First-principles data

| compound | case | method | remark | A_iso(¹⁷⁷Hf) [MHz] | ¹⁷⁷Hf anisotropic hyperfine parameter b (A∥ = a + 2b) [MHz] |
|---|---|---|---|---|---|
| m-HfO2 | (Nb_Hf–F_i) defect complex, charge +1, spin 1/2, about C1 symmetry, nucleus: Hf with 7 O at 2.05 to 2.26 Å, 3.01 Å from the atom with the most spin | DD-PBE0 on HSE06 geometries | the isotropic part lacks core polarization | -6.32 | -0.27 |